DFT results

DFT (LDA) gives Al1 N1 Zr3 in Cmcm (uniaxial [001] strain of +3%) a D(E) averaged from about 0.2 eV below to about 0.2 eV above EF of 0.642 states/eV per atom.
DFT-r2SCAN gives Ag1 H4 Li3 Se4 in P2 a mh* (harmonic average over directions) of 0.758 mₑ.
GAM gives LaGaWO6 in P312 a mean atomic volume of 14 Å³ per atom.
PET-OMat-S (machine-learned potential) predicts that Co3 Ni3 Ru1 in R3m (+0.75% (0001) biaxial strain) has a strain energy of 1.717 meV atom⁻¹ and an average in-plane stress (tensile positive) of 3.201 GPa.
DFT-PBEsol gives Au2 Bi1 Sn1 in Pmmn (remark: doubtful) a D(E) averaged from about 0.4 eV below to about 0.4 eV above EF of 0.369 states/eV per atom.
DFT-HSE06 predicts that Cu2 Nb5 in I4/mmm has a calculated Eg of 0.0 eV.
DFT-HSE06 gives Cs2CdClI3 in Immm an enthalpy of formation of -1.4 eV/atom.
DFT-PBEsol gives 1T-ZrTe2 in P-3m1 (+2.4% shear strain between [11-20] and [1-100]) a D(E) averaged from about 0.2 eV below to about 0.2 eV above EF of 0.321 states/eV per atom and an avg. Fermi velocity vF of 4.612 10⁵ m/s.
r2SCAN-L predicts that C1 Cu3 S4 in I-42m has a calculated Eg of 0.0 eV.
DFT-PBEsol predicts that Cu6 Mn1 Rh1 in Fmmm has an enthalpy of formation of 0.0 eV/atom.
DFT-PBEsol gives Ge4 La3 Rh4 in Immm (+3% biaxial strain in (001), no Poisson relaxation) a calculated Eg of 0.0 eV.
SOGGA gives Ge4 Ir1 Ni4 Pd1 Si2 in I4mm (+1.6% (100) biaxial strain) a D(E) averaged from about 0.4 eV below to about 0.4 eV above EF of 0.491 states/eV per atom.
PET-MAD-S 1.6 (machine-learned potential) gives Cd3 Ga3 Ge2 Pt1 in P-62m an enthalpy of formation of -0.1 eV/atom.
LDA+SOC predicts that Ga1 Rh1 U1 in P-62m has a D(E) averaged from about 0.2 eV below to about 0.2 eV above EF of 1.815 states/eV per atom, a maximum atom-resolved spin moment of 1.137 μB and a max. abs. orbital moment on a single atom of 1.453 μB.
DFT-HSE06 gives Be2 Hg2 Mg1 Te5 in Imm2 a mean atomic volume of 29 Å³ per atom.
GW (G₀W₀@r2SCAN) predicts that ordered Ta0.25Nb0.75O2F in Pmm2 has a calculated minimum direct band gap of 3.539 eV.